Calculated properties

HSE06+D3 predicts that ZrSe2S (space group P21/m) has a theoretical lowest direct bandgap of 1.21 eV, a density of 5.46 g/cc and a decomposition energy (negative if stable) of -22 meV/atom. HSE06 gives CF2O3Pb2 (space group Cm) a theoretical lowest direct bandgap of 4.85 eV. r²SCAN predicts that Sr2MgWO6 (space group I4/m) has a theoretical lowest direct bandgap of 3.47 eV. As measured, it has an optical gap of 3.6 eV (onset of absorption, approximate). HSE06 gives Cs2Se5Si2 (space group C2/c) a theoretical lowest direct bandgap of 3.19 eV. HSE06 predicts that Ba(ClO2)2 (space group C2/m) has a theoretical lowest direct bandgap of 4.57 eV. HSE06 gives F3HgRb (space group P2_1/m) a theoretical lowest direct bandgap of 4.12 eV. r²SCAN predicts that CsKSe2Te (space group Cmc2_1) has a theoretical lowest direct bandgap of 1.28 eV. HSE06 predicts that AsHgO4Zn (space group P-1) has a theoretical lowest direct bandgap of 3.39 eV.